Simulation summary

With r2SCAN, we obtain for Al₄RhLaSi₂ [I4mm] a modulus of rigidity of 57 GPa and a modulus of elasticity in tension of 143 GPa.